compound, symmetry, functional, remark, highest zone-center phonon [cm⁻¹]
PbCa3Se4, "P4/mmm, #123", PBEsol, without LO-TO splitting, 202